r2SCAN meta-GGA predicts that As4SSn5 [I4/mmm, No. 139] has an average partial charge on tin by Bader partitioning of 0.80 e, an average partial charge on arsenic by Bader partitioning of -0.74 e and an average partial charge on sulfur by Bader partitioning of -1.03 e. r2SCAN+rVV10 gives MgSrTe2 [Pnma, No. 62] an average partial charge on strontium by Bader partitioning of 1.48 e, an average partial charge on magnesium by Bader partitioning of 1.61 e and an average partial charge on tellurium by Bader partitioning of -1.55 e. r2SCAN meta-GGA predicts that YPd8In2 [C2/m] has an average partial charge on yttrium by Bader partitioning of 1.75 e, an average partial charge on palladium by Bader partitioning of -0.40 e and an average partial charge on indium by Bader partitioning of 0.74 e. r2SCAN meta-GGA gives Co2CrNi5 [Pbam, No. 55] an average partial charge on chromium by Bader partitioning of 0.81 e, an average partial charge on cobalt by Bader partitioning of 0.07 e and an average partial charge on nickel by Bader partitioning of -0.19 e. r2SCAN+U gives Cu3F12PuRb2 [P-1, No. 2] an average partial charge on rubidium by Bader partitioning of 0.94 e, an average partial charge on copper by Bader partitioning of 1.43 e, an average partial charge on plutonium by Bader partitioning of 2.72 e and an average partial charge on fluorine by Bader partitioning of -0.74 e. r2SCAN+U+rVV10 predicts that LiTl2CrBr6 [P21/c] has an average partial charge on lithium by Bader partitioning of 0.91 e, an average partial charge on thallium by Bader partitioning of 0.72 e, an average partial charge on chromium by Bader partitioning of 1.51 e and an average partial charge on bromine by Bader partitioning of -0.65 e. r2SCAN meta-GGA gives AlTa2V3 [R-3m, No. 166] an average partial charge on tantalum by Bader partitioning of 0.14 e, an average partial charge on vanadium by Bader partitioning of -0.10 e and an average partial charge on aluminum by Bader partitioning of 0.00 e. r2SCAN meta-GGA gives Y3Mg3Rh2Zn [P-62m] an average partial charge on yttrium by Bader partitioning of 1.54 e, an average partial charge on magnesium by Bader partitioning of 1.33 e, an average partial charge on rhodium by Bader partitioning of -2.87 e and an average partial charge on zinc by Bader partitioning of -2.90 e.